{"compound": "CuCo", "space_group": "No. 194", "system": "(10-10) surface, 8.5 Å film", "method": "PBEsol", "surface energy [J m-2]": 2.07}
{"compound": "Nb", "system": "(001) film, about 10 Å thick, with Ta for the outermost Nb", "method": "r2SCAN", "work function φ [eV]": 3.70}
{"compound": "2H-SiC", "system": "neutral Si vacancy, 36-atom cell", "method": "PBE", "remark": "doubtful", "net spin magnetic moment per cell [Bohr magnetons]": 0.223, "maximum site-projected spin moment [Bohr magnetons]": 0.280}
{"compound": "LiCl", "space_group": "P63mc", "system": "(11-20) surface, 11.8 Å film", "method": "vdW-DF-cx", "CBM depth below vacuum [eV]": 1.55}
{"compound": "CoNiGeSi", "space_group": "Pmm2", "system": "(110) surface, 6.7 Å film", "method": "PBEsol", "work function φ [eV]": 4.80}
{"compound": "AlB2-type YB2", "space_group": "P6/mmm", "system": "La substituting for Y, 1 in 8", "method": "LDA", "remark": "doubtful: it includes the strain energy of another functional's geometry", "substitution energy E_sub [eV]": 1.79}
{"compound": "Ti2SiGeO8", "space_group": "No. 71", "method": "r2SCAN", "hole effective mass (harmonic mean over directions) [m_e]": 1.681, "frequency of the highest optical mode at Γ in the computed cell [cm-1]": 850.8, "TiGeO4–TiSiO4 mixing energy (Cmmm endmembers as reference) [meV atom⁻¹]": 2.673}
{"compound": "H2Al2SO3", "system": "neutral S vacancy in a sheet, 32-atom cell, from the pure elements", "method": "vdW-DF-C09", "remark": "doubtful: it includes the strain energy of another functional's geometry", "energy of formation [eV]": 0.65}